r²SCAN run on Zr2As3NS12 (space group Pm) finished: average N-site bond length (3 nearest neighbors) = 1.783 Å